| Crystal | Case | Functional | Remark | Initial-state Zn 1s binding-energy shift (relative to its element's mean in the defect-free film) [eV] | Initial-state Zn 1s binding-energy shift (relative to the same atom without the defect) [eV] |
|---|---|---|---|---|---|
| amorphous InGaZnO4 | Zn atom (with a share of the trapped electrons; neighbours O at 1.97, 2.01 and 2.14 Å; nearest metal Ga at 2.49 Å; 1.62 Å from the defect) at an O vacancy holding one H (charge -1; as H on metal; the missing O was bonded to 2 Ga and 1 Zn; nearest metals Ga at 1.6 Å, Zn at 1.6 Å, Ga at 1.9 Å, Zn at 3.6 Å and Ga at 3.8 Å) | r2SCAN meta-GGA | not checked against measurements; a learned potential made the glass; metals trap two of the electrons, and in HSE06 such forms are almost never as stable as charge +1; includes a lasting rearrangement of the glass; without the cell's charged background, about 0.2 eV higher per unit of positive charge; with the core hole its sign may differ | 0.59 | 0.24 |
| amorphous In-Ga-Zn oxide (In:Ga:Zn = 1:3:6) | Zn atom (bonded to 5 O; 3.41 Å from the defect) at an O vacancy (charge 0; the missing O was bonded to 1 Ga and 3 Zn; nearest metals Ga at 1.6 Å, Zn at 1.6 Å, Zn at 1.9 Å, Zn at 2.5 Å and Zn at 3.3 Å) | r2SCAN meta-GGA | not checked against measurements; a learned potential made the glass; with the core hole its sign may differ | -0.09 | -0.01 |
| a-InGaZnO (In:Ga:Zn = 1:1:2) | Zn atom (bonded to 4 O; to 5 O without the defect; 2.04 Å from the defect) at an O vacancy (charge +2; the missing O was bonded to 1 In and 3 Zn; nearest metals Zn at 2.0 Å, Zn at 2.0 Å, Zn at 2.3 Å, In at 2.4 Å and In at 3.3 Å) | r2SCAN meta-GGA | not checked against measurements; a learned potential made the glass; includes a lasting rearrangement of the glass; without the cell's charged background, about 0.2 eV higher per unit of positive charge; with the core hole its sign may differ | 0.27 | 0.55 |
| a-InGaZnO (In:Ga:Zn = 5:1:3) | Zn atom (bonded to 5 O; to 4 O without the defect; 2.98 Å from the defect) at an O vacancy holding one H (charge +1; as H on metal; the missing O was bonded to 3 In and 1 Zn; nearest metals Zn at 1.6 Å, In at 2.1 Å, In at 2.6 Å, Zn at 3.0 Å and In at 3.0 Å) | r2SCAN meta-GGA | not checked against measurements; a learned potential made the glass; without the cell's charged background, about 0.2 eV higher per unit of positive charge; with the core hole its sign may differ | -0.35 | -0.48 |
| non-crystalline Ga-Zn oxide of metal composition Ga:Zn = 1:5 | Zn atom (bonded to 3 O; to 4 O without the defect; 2.42 Å from the defect) at an O vacancy (charge +2; the missing O was bonded to 1 Ga and 3 Zn; nearest metals Zn at 2.3 Å, Zn at 2.4 Å, Ga at 2.7 Å, Zn at 2.7 Å and Zn at 3.2 Å) | r2SCAN meta-GGA | not checked against measurements; a learned potential made the glass; without the cell's charged background, about 0.2 eV higher per unit of positive charge; with the core hole its sign may differ | 0.96 | 0.36 |
| amorphous In-Ga-Zn oxide (In:Ga:Zn = 5:1:6) | Zn atom (bonded to 4 O; 3.56 Å from the defect) at an O vacancy holding two H (charge 0; as two H on metals; the missing O was bonded to 2 In and 1 Ga; nearest metals Ga at 1.8 Å, In at 2.1 Å, Zn at 3.0 Å, In at 3.2 Å and Zn at 3.4 Å) | r2SCAN meta-GGA | not checked against measurements; a learned potential made the glass; includes a lasting rearrangement of the glass; with the core hole its sign may differ | 0.24 | 0.03 |